Simulation summary

r2SCAN predicts that an O atom (bonded to 2 In and 1 Ga at 1.84 to 2.14 Å) in amorphous mixed oxide of indium, gallium and zinc in the atomic proportions 3:2:1 (melt-quench model no. 6, without defects) (remark: such values missed their lab check; a learned potential made the glass) has a ¹⁷O quadrupolar coupling constant C_Q of 5.58 MHz and a η (EFG) of 0.36.
LAK on r2SCAN geometries predicts that an O atom (neighbours Zn at 1.92 Å (which has 5 O), In at 2.08 Å (5 O), In at 2.33 Å (6 O), In at 2.34 Å (3 O); 3.54 Å from the defect) at an O vacancy with one H 2.1 Å away (charge -1; as H on metal; the missing O was bonded to 3 In and 1 Zn; the metals nearest to the vacant site are In at 1.6 Å, In at 1.8 Å, Zn at 2.4 Å, In at 2.8 Å and In at 3.5 Å) in amorphous In-Ga-Zn oxide (In:Ga:Zn = 10:1:1) (remark: such values missed their lab check; a learned potential made the glass; it may ionize in a larger cell; metals trap two of the electrons, and in HSE06 such forms are almost never as stable as charge +1) has a ¹⁷O quadrupolar coupling constant C_Q of 1.87 MHz and a η (EFG) of 0.35.
RPBE predicts that a single Y adatom on Ni(100) (remark: the same calculation in r2SCAN+rVV10 missed its lab check on barriers) has an adatom migration barrier for hopping in the most favourable direction of 0.260 eV.
PBEsol at r2SCAN's lattice predicts that a C atom occupying a N lattice site neighboring antisite N on the O sublattice in sinoite (disilicon dinitride oxide) (charge +2, C1 symmetry, local vibrational mode: the highest of 2, mainly a stretch of N-C) (remark: its lab check passed, but had no case like this) has a harmonic vibrational frequency of 1373 cm^-1.
HSE06 on r2SCAN geometries gives 4H-SiC (P63mc) at a substitutional Mn doping level of 7.6×10²⁰/cm³ (1.56% of Si lattice sites) (neutral dopant in a periodic supercell, quasi-cubic site with 4 C neighbors, undoped r2SCAN lattice parameters, 3m site symmetry, without SOC) (remark: not checked against measurements; another form is close in energy, and other methods may prefer it) an rms electron–impurity matrix element times supercell volume at momentum transfer 1.18 Å⁻¹, 0.00 eV from the band edge of 28 eV Å³.
PBEsol on HSE06 geometries predicts that a Si atom occupying a Hf lattice site neighboring an O interstitial in ordered Hf0.5Zr0.5O2 [Pc] (polar orthorhombic phase, Hf and Zr in alternate (001) planes, charge -1, spin 1/2, about C1 symmetry, nucleus: Zr with 8 O at 2.10 to 2.39 Å, 2.14 Å from the atom with the most spin) (remark: this charge is never the stable one; the isotropic part lacks core polarization) has an anisotropic component (A∥ − A_iso)/2 of the ⁹¹Zr hyperfine tensor of -0.40 MHz.
HSE06 predicts that a Be atom occupying an Al lattice site neighboring a Ti atom occupying an Al lattice site in wurtzite aluminum nitride [P6_3mc] (charge +1, spin 1/2, about Cs symmetry, nucleus: Al with 4 N at 1.87 to 1.90 Å, 1.89 Å from the atom with the most spin, mean of 2 alike) (remark: the isotropic part lacks core polarization) has a smallest-magnitude principal value of the ²⁷Al hyperfine tensor of -25.2 MHz, an aluminum-27 A-tensor principal value ranked second by magnitude of -28.0 MHz and a largest-magnitude principal component of A(²⁷Al) of -28.8 MHz.
r2SCAN+rVV10 gives the reaction Y(CH3)* + 2 F* → YF2(CH3)(g) at the added Y atom (originally bonded to 6 F) on YF3(010) carrying one additional YF3 formula unit (surface unit cell of 1.66 nm²) (remark: not checked against measurements) a desorption energy of the volatile etch product of 3.43 eV.
r2SCAN predicts that Mg-doped antipolar orthorhombic Pbca Hf0.75Zr0.25O2 with 3.12% Mg on the cation sites and 1.56% charge-compensating O vacancies on the O sites (fully relaxed, single Hf23Zr8MgO63 SQS) (remark: not checked against measurements) has a short lattice constant of the pseudocubic cell of 5.015 Å, an intermediate pseudo-cubic cell parameter of 5.083 Å and a longest edge of the pseudocubic cell of 5.233 Å.
ωB97M-V//r2SCAN+rVV10 predicts that the ligand transfer F* + SiCl4 → Cl* + SiFCl3, which hands Cl to a top Ga atom (originally bonded to 3 N and 3 F) on GaN(0001) with 75 % F coverage relative to top-layer Ga (surface unit cell of 1.40 nm²) (remark: not checked against measurements; the polar slab has an unscreened field) has an E_ads before reaction (negative = bound) of -1.00 eV and a reaction energy with the surface in its lowest-energy configuration found, separated reactants to separated products of -0.99 eV.
HSE06 predicts that a Be atom occupying a Ga lattice site neighboring a Li atom occupying a Ga lattice site in beta-gallium oxide (charge -2, spin 1/2, on the Ga site with 4 O at a mean 1.84 Å and the Ga site with 6 O at a mean 2.00 Å, about C1 symmetry, nucleus: Ga with 4 O at 1.81 to 1.86 Å, 3.37 Å from the atom with the most spin) (remark: the isotropic part lacks core polarization) has a Fermi contact term for ⁶⁹Ga of -6.60 MHz and a ⁶⁹Ga anisotropic hyperfine parameter b (A∥ = a + 2b) of 0.45 MHz.
rev-vdW-DF2 gives an ordered monolayer of the carboxylic acid C12H24O2 (R-COOH → RCOO* + ½ H2, R = undecyl) on bare Al(111) surface (surface density 4.15 molecules per nm², 2 in each cell) (remark: this kind of calculation missed its lab check) a film thickness from the topmost atom of the uncoated substrate to the topmost atom of the monolayer, ignoring hydrogen of 13.4 Å.
HSE06 gives an O vacancy with Mg in place of Hf beside it near the interface of monoclinic HfO2(001) on amorphous SiO2 (interface 1, 0.7 Å deep in the monoclinic HfO2) (remark: one site in one model; shallow levels aren't counted) a preferred charge state with EF at the top of the valence band of monoclinic HfO2 of 0.00 e and a stable charge state for a Fermi level at the conduction band bottom of monoclinic HfO2 of -1 e.
r2SCAN gives an Y atom occupying a La lattice site neighboring a Zr atom occupying a La lattice site in A-type lanthanum oxide (ground-state configuration in each charge state) (remark: not checked against measurements) a minimum eigenvalue of the elastic dipole tensor P(q = -1), electron chemical potential at the VBM (positive for a defect that expands the host) of -10.9 eV, an elastic dipole tensor, middle principal component, q = -1, EF at VBM, positive if the defect expands the lattice of -4.2 eV and a maximum eigenvalue of the elastic dipole tensor Pij for q = -1 and EF = E_VBM (positive = expansive) of -3.9 eV.
RPBE on r2SCAN geometries gives vacancy-mediated migration of Pd in AlTiN2 [I4_1/amd] (ordered compound, not a random alloy, X_N–V_N pair (X = migrating atom)) (remark: not checked against measurements) a solute–vacancy binding enthalpy at 0 K (positive when the pair is bound) of 0.95 eV.
RPBE//rev-vdW-DF2 gives Mo((CH3)3CN)2Cl2 adsorbed on Mo(110) precovered with 14.3 Zn per nm² (1.75 nm² cell) (remark: the same calculation in rev-vdW-DF2 missed its lab check on clean surfaces; an adsorbed state may be short-lived) an adsorption energy E_ads (negative = bound) of 0.84 eV.
HISS + one-dimensional multiphonon theory with HSE06 coupling gives substitutional Al neighboring substitutional Pt in silicon-I (N↑ − N↓ equivalent to 0 μB at q = +1 and 1 μB at q = 0) (remark: from an extrapolated curve; such values missed their lab check badly, and real capture can be far faster) a direct multiphonon hole capture cross-section at 300 K, charge state 0 of 5.1e-16 cm².
detailed balance with unit sticking on r2SCAN+rVV10//rev-vdW-DF2 predicts that AlH(N(CH3)2)2 adsorbed on Al/Cu-terminated θ-CuAl2(101) (remark: the same calculation in rev-vdW-DF2 missed its lab check on binding energies) has a log10 of the desorption rate constant in s⁻¹ at 200 °C of -8.4, a log10 of the desorption rate constant in s⁻¹ at 300 °C of -3.5 and a log10 of the desorption rate constant in s⁻¹ at 400 °C of -0.2.
r2SCAN+rVV10//rev-vdW-DF2 predicts that TiF2 adsorbed on Al-terminated γ-TiAl(110) precovered with 17.5 Al per nm² (1.37 nm² cell) (remark: the same calculation in rev-vdW-DF2 missed its lab check on clean surfaces; the energy of spin polarization is rev-vdW-DF2's; the slab's lower magnetic state isn't used) has a shift in adsorption energy vs. the clean surface (positive if weaker) of 0.45 eV.
HSE06 (partly with r2SCAN force constants) + T-matrix and Boltzmann transport predicts that a Ce atom occupying a Zn lattice site in wurtzite zinc oxide (defect charge +2, concentration 1e20 cm⁻³, carrier-phonon scattering not included) (remark: the same calculation in r2SCAN missed its lab check on dopants that give free carriers; the longest shear waves are probably too slow) has a mode-averaged phonon scattering rate at 0.5 THz due solely to defect-induced mass disorder of 0.015 ns⁻¹ and a mode-averaged phonon scattering rate at 1 THz due solely to defect-induced mass disorder of 0.26 ns⁻¹.
LAK with a full core hole on r2SCAN geometries predicts that an O atom (neighbours Zn at 2.07 Å (which has 4 O), In at 2.14 Å (6 O), In at 2.18 Å (5 O), In at 2.25 Å (5 O)) in a-InZnO (In:Zn = 2:1) (quenched, defect-free, sample ID 3, 1 eV broadening applied, energy calibrant: measured ZnO peak) (remark: such values missed their lab check; a learned potential made the glass) has an O K-edge absorption onset at a cross section of 0.25 Mb of 531.47 eV, a centroid energy of the O K-edge absorption spectrum between 528 and 548 eV of 538.43 eV, a X-ray absorption peak energy Ep (O K edge, 1st of 3 peaks) of 533.3 eV, an E_peak (O K-edge XAS, 2nd of 3 peaks) of 540.4 eV and a photon energy at the 3rd of 3 O K-edge absorption maxima of 544.2 eV.
PBEsol gives Zn migration by the vacancy mechanism in zinc-blende GaP [F-43m] (path: the lowest for long-range travel, on Ga's site, paired with a vacancy of Ga, charge -4) (remark: the pair may not be bound; a rival form or path lies close; not checked against measurements) a lowest principal value of the elastic dipole difference, saddle point minus orientation-averaged ground state (positive = expansive) of -3.3 eV, a middle principal value of the elastic dipole difference between the transition state and the orientational average of the ground state, positive for expansion of -0.3 eV and a largest principal value of the saddle-point elastic dipole tensor relative to the orientationally averaged ground-state dipole tensor (positive for lattice expansion) of 5.0 eV.
rev-vdW-DF2 gives the band of the antisymmetric Co-C stretch of CH bonded to two C and Co (one mode per cell) at the reacting site after the step CoCp(CO)2 → Co(C5H5)(CO)* + CO* on bare Ru(0001) (1.0 nm² cell) (remark: the product may have lower forms) an average length of the stretching bonds of 2.081 Å.
optB88-vdW//rev-vdW-DF2 gives the reaction Al(iPr-amd)Cl2* → Al(iPr-amd)Cl* + Cl* on Al-terminated NiAl(100) (iPr-amd: N,N'-diisopropylacetamidinate) (remark: this method puts whole depositions too far uphill) an energy of reaction with all species adsorbed separately of -0.45 eV.
r2SCAN on HSE06 geometries gives a Ga-vacancy complex in diamond-cubic germanium [Fd-3m] (at the measured lattice, charge -2, spin 1/2, about Cs symmetry, nucleus: Ge with 3 Ge at 2.49 to 2.52 Å, with the most spin, mean of 2 alike) (remark: probably depends on the cell's size; sensitive to the k-mesh) a spin-up minus spin-down electron count in the atom's Voronoi cell of 0.153 electrons.
optB88-vdW//rev-vdW-DF2 predicts that the reaction Sc(acac)3* → Sc(acac)2* + acac* on Al/Sc-terminated Al3Sc(111) precovered with 15.3 Al per nm² (2.03 nm² cell, acac: acetylacetonate) (remark: the same calculation in rev-vdW-DF2 missed its lab check on clean surfaces' barriers; the barrier may be far too high, as the path may not begin at the reactant's lowest pose; the surface itself rearranges; DFT didn't follow the whole path) has an Ea,app (from the gas-phase reactant) of -1.77 eV.
HSE06 predicts that a Si dangling bond (backed by two Si and one O) near the interface of SiO2 on Si(001) (model 3) (0.7 Å into the Si from interface 2, total charge +1, reaction: Si-H + H in a bond of the channel → bare Si + H2) (remark: one path at one site in one model; the H2 is bound to the site; this method missed its lab check) has a forward activation energy of 1.10 eV, an energy of the transition state relative to the final state of 0.73 eV and an energy of the final state relative to the initial state of 0.38 eV.
r2SCAN+rVV10 predicts that the reaction La-O + CH3OH → La-OCH3 + H-O of one molecule with one La-O bond in amorphous La2Si2O7 (at one 2.16 Å bond picked for a low transition state and for a low product, with the attacked La bonded to 6 O, and the leaving O to 3 La at angles of 127° and 138° to the bond, with the molecule beside it, before it reacts) (remark: a learned potential made the glass; other bonds change too; the starting state may be no true minimum) has a separation between the La under attack and the departing O of 2.19 Å, a La–O distance (attacked atom to the molecule's O) of 2.63 Å, a distance between the attacking molecule's oxygen and the transferring hydrogen of 1.01 Å and a separation between the departing oxygen and the hydrogen being transferred of 2.95 Å.
HSE06 on r2SCAN+rVV10 geometries gives In in place of Zn at the 180° domain wall on (21-30) in wurtzite ZnO (an IDB* with a kink every 2½ cells, whose step moves those kinks, charge +1, one defect per 89 Å² of wall) (remark: not checked against measurements; uncorrected for its images' field, which can attract the wall) a barrier to the wall stepping through the defect in the more favourable direction of 0.255 eV, an energy barrier for the DW to step through the point defect, hard direction of motion of 0.258 eV, a largest overall uphill energy for the domain wall to get past the defect, easier of the two directions of 0.524 eV and an overall activation energy for the domain wall to cross the defect, harder direction of 0.550 eV.
r2SCAN+rVV10 predicts that the reaction O-Zr(C5H5)(NMe2)2* + O → O-Zr(C5H5)(NMe2)(NMeCH2)* + OH (hydrogen abstraction by a radical; following O-H* + ZrCp(NMe2)3 → O-Zr(C5H5)(NMe2)2* + HNMe2; the grafted Zr is bonded to one O of the surface) on α-cristobalite SiO2(101) with 4.9 single silanols per nm² (1.63 nm² cell) has a reaction zero-point energy change ΔZPE (infinitely separated reactants to infinitely separated products) of -0.15 eV.
optB88-vdW on rev-vdW-DF2 geometries gives an ordered monolayer of the phosphonic acid C11H25O4P (R-PO(OH)2 → RPO3H* + ½ H2, R = 11-hydroxyundecyl) on clean (100) facet of TiN (surface density 3.74 molecules per nm², 1 in each cell) (remark: not checked against measurements; noisy by about 0.05 eV) a work function of the bare surface of 3.20 eV.
r2SCAN+rVV10 predicts that fluorinated MgO(111) with 13.1 bridging F per nm² and 6.6 adsorbed HF per nm² (surface unit cell of 0.92 nm²) (remark: a rebuilt layer, which a real surface needn't reach) has a no. of broken back bonds (whole cell) of 18.